r2SCAN run on tetragonal Pt3Sc2Ti in P4/mmm finished: shear modulus = 40 GPa, Young's modulus = 111 GPa
r2SCAN+rVV10 run on Ti2Cu in I4/mmm finished: bulk modulus = 137 GPa
HSE06 run on tetragonal ordered Cd0.75Zn0.25Se in I-42m finished: calculated band gap = 1.69 eV
py-sc-fermi, on r2SCAN's energies with HSE06's band edges run on inverse spinel zinc orthostannate in Imma finished: Fermi level at 300 K, above the valence-band top = 1.03 eV, log10 of the free holes per cm³ at 300 K = 3.2, log10 of the dissolved acceptor atoms per cm³ = 19.2
r2SCAN run on orthorhombic In2NiY(112) surface in Cmcm, no spin finished: surface energy = 1.13 J/m²
r2SCAN+rVV10 run on orthorhombic ordered Hg0.25Zn0.75Se in Pmn2_1 finished: shear modulus = 24 GPa, Young's modulus = 64 GPa
HSE06 with spin-orbit coupling where it matters, over all directions run on Sn2Ge2O7 in C2 finished: mean electron mass = 1.15 electron masses
HSE06 run on monoclinic KNbNd2O6 in P2_1/c (remark: 4f levels left out) finished: calculated band gap = 5.23 eV
r2SCAN+rVV10 with independent particles and HSE06's gap, at long wavelengths run on BiAlTe in Pnma, gap: HSE06, wavelength: 589, thickness: 500 finished: long-wave refractive index by independent particles = 3.42, long-wave birefringence by independent particles = 0.240
HSE06 run on Sc3GaO6 in Ia-3 finished: calculated least direct gap = 4.43 eV, density = 4.39 g/cm³, energy above competing phases = 49 meV/atom
r2SCAN run on Mn3Co4Ge in I4/mmm, (100) surface finished: work function = 4.45 eV
PBEsol run on trigonal OZr2(11-23) surface in P312 finished: surface energy = 1.88 J/m²